Computed values

| Formula | Space group | Method | D(EF) [per eV per atom] |
|---|---|---|---|
| Ca2In5Sn | Pbam | r2SCAN meta-GGA | 0.45 |
| Sc3Hf4Zr | Pmm2 | r2SCAN meta-GGA | 0.86 |
| BiPd4Se | #74 | r2SCAN meta-GGA | 0.38 |
| AgInLa2 | #25 | r2SCAN meta-GGA | 1.00 |
| Cu2LaSn2 | #139 | r2SCAN meta-GGA | 0.30 |
| La5Pd5Au2 | C2/m | r2SCAN meta-GGA | 0.65 |
| MnCu5Al6 | Immm | r2SCAN meta-GGA | 0.22 |
| RuSb3Zr5 | #193 | r2SCAN meta-GGA | 0.94 |
| SrCu2Al2 | I4/mmm | r2SCAN meta-GGA | 0.49 |
| YbNi4Tl | F-43m | r2SCAN meta-GGA | 0.81 |
| Ba4Ag3Au | Pmm2 | r2SCAN meta-GGA | 0.76 |
| MgPd2As | Pnma | r2SCAN meta-GGA | 0.27 |